Computed values

Within DFT (PBEsol), the Fe<sub>3</sub>As (10-10) surface [No. 194] (4.3-Å-thick slab) is found to have a net magnetization of 1.66 Bohr magnetons per atom.